DFT results

TPSS gives GaAlNP (space group Pmm2) (+1% uniaxial strain along [100]) a density of states at the Fermi level of 0.018 states/eV per atom.
GGA-PBEsol gives AlSb a lattice constant a of 6.157 Å, a density of 4.233 g/cm³, a mean distance to the nearest neighbour of 2.666 Å, a shortest distance from Al to its first shell of neighbours of 2.666 Å and a longest distance from Al to its first shell of neighbours of 2.666 Å. In experiments on it, a = 6.14 Å (300 K) and the density is 4.26 g/cm³ (300 K).
r²SCAN predicts that AlMo4C3 (space group P63/mmc) (+3% uniaxial deformation along [11-20]) has a density of states within about 0.4 eV of the Fermi level of 0.583 states/eV per atom, an energy relative to the unstrained cell of 7.627 meV/atom and a uniaxial stress, positive in tension of 6.277 GPa.
PET-OMat-S (machine-learned potential) predicts that Al2Ru3Cu (space group P-3m1) has a lowest optical phonon at the zone centre (negative if imaginary) of 122.7 cm⁻¹.
rSCAN gives Li3Ag3Sn2 (space group R3m) (-1% uniaxial strain along [1-100]) a density of states within about 0.2 eV of the Fermi level of 0.242 states/eV per atom.
GGA-PBE predicts that EuNi2As2 (space group I4/mmm) (+1.6% biaxial strain in the (001) plane) has a magnetic moment of 1.36 μB/atom.
GGA-PBEsol gives Al3N2As (space group Imm2) a density of 3.785 g/cm³, a mean distance to the nearest neighbour of 1.995 Å, a lattice constant a of 3.265 Å, a lattice constant b of 10.30 Å, a lattice constant c of 4.797 Å and a mean distance from the Al site to its first shell of neighbours of 1.926 Å.
LDA gives a two-dimensional (2D) nanosheet of NbWTe4 a density of states within about 0.2 eV of the Fermi level of 0.673 states/eV per atom.
MACE-MPA-0 (machine-learned potential) gives SnSeO4 (space group Pnma) a shear modulus (Hill average) of 8.69 GPa, a Young's modulus (Hill average) of 22.78 GPa, a Poisson's ratio (Hill average) of 0.311, a longitudinal speed of sound in a polycrystal of 2.728 km/s, a transverse speed of sound in a polycrystal of 1.430 km/s and an elastic Debye temperature of 185.0 K.
PET-OMat-S (machine-learned potential) gives SnCdSTe (space group R3m) (remark: without LO-TO splitting) a highest zone-center phonon of 215 cm-1.
PBEsol+SOC gives B2 TaRu a calculated band gap of 0.00 eV.
GGA-PBE gives Mn4Na3Ge4 (space group I-43m) a lattice constant a of 7.576 Å.